harmonic transition-state theory on RPBE//rev-vdW-DF2 predicts that BH₃(ads) → BH₂(ads) + H(ads) on Mo(110) at a Br precoverage of 6.2 nm⁻² (surface cell area 1.12 nm²) (remark: any barrier to entering the layer is left out) has a log10 of the reactive sticking coefficient at 300 °C, neglecting site blocking by the layer of 0.0. harmonic transition-state theory on RPBE//rev-vdW-DF2 predicts that the formation of 2 O* from surface-bound O₂ on the (111) facet of Rh with CH₂CHCH₂ already adsorbed at an areal density of 2.0 nm⁻² (surface cell area 1.01 nm²) (remark: any barrier to entering the layer is left out) has a log10 of the reactive sticking coefficient at 300 °C, neglecting site blocking by the layer of 0.0. harmonic transition-state theory on optB88-vdW//rev-vdW-DF2 predicts that the reaction Ru(acac)2(CO)2* → Ru(CH3C(O)CHC(CH2)O)(acac)(CO)2* + H* on Ru(0001) precovered with 5.0 H per nm² (1.59 nm² cell, acac: acetylacetonate) (remark: the same calculation in rev-vdW-DF2 missed its lab check on clean surfaces' barriers; the search may have missed a lower arrangement of the layer; any barrier to entering the layer is left out; may be too fast, as any rise to the separated fragments isn't counted) has a log10 of the reactive sticking coefficient at 300 °C, neglecting site blocking by the layer of 0.0. harmonic transition-state theory on r2SCAN+rVV10//rev-vdW-DF2 gives the reaction Ir(MeCp)(cod)* → Ir(cyclo[C(CH2)CHCHCHCH])(cod)* + H* on Ir(111) precovered with 1.2 (MeCp) per nm² (1.61 nm² cell, cod: 1,5-cyclooctadiene) (remark: the same calculation in rev-vdW-DF2 missed its lab check on clean surfaces' barriers; any barrier to entering the layer is left out; may be too fast, as any rise to the separated fragments isn't counted) a log10 of the reactive sticking coefficient at 300 °C, neglecting site blocking by the layer of 0.0. harmonic transition-state theory on optB88-vdW//rev-vdW-DF2 predicts that the reaction AlH3(N(CH3)3)* → AlH3* + N(CH3)3* on Al-terminated θ-CuAl2(001) precovered with 8.2 Cl per nm² (surface cell area 1.46 nm²) (remark: the same calculation in rev-vdW-DF2 missed its lab check on clean surfaces' barriers; the surface itself rearranges; any barrier to entering the layer is left out; no saddle, and the path may rise further; may be too fast, as any rise to the separated fragments isn't counted) has a log10 of the reactive sticking coefficient at 300 °C, neglecting site blocking by the layer of 0.0. harmonic transition-state theory on optB88-vdW//rev-vdW-DF2 gives the fragmentation of adsorbed MoO₂Cl₂ into adsorbed MoOCl₂ and one oxygen adatom on the Si-terminated (112) face of tetragonal MoSi₂ with silicon predeposited at an areal density of 16.9 atoms/nm² (surface cell area 1.24 nm²) (remark: the same calculation in rev-vdW-DF2 missed its lab check on clean surfaces' barriers; the layer has a lower arrangement that the search missed; the saddle has no imaginary mode on a rigid slab; the surface itself rearranges; counts from the reactant's rearranged layer; the top may be too high, as its layer is in a higher form than the reactant's; the saddle is mainly another motion than the bond's breaking; may be too fast, as any rise to the separated fragments isn't counted; further bonds break past the saddle) a log10 of the reaction probability per incident gas molecule at 300 °C of 0.0. harmonic transition-state theory on rev-vdW-DF2 gives the dissociation of adsorbed Ni(CO)₄ into adsorbed Ni(CO)₃ and CO on mixed Al/Ni-terminated NiAl(110) precovered with 12.8 aluminum atoms per nm² (surface cell area 0.94 nm²) (remark: this method missed its lab check on clean surfaces' barriers; the saddle has no imaginary mode on a rigid slab; the surface itself rearranges; may be too fast, as any rise to the separated fragments isn't counted) a log10 of the reaction probability per incident gas molecule at 300 °C of -4.6.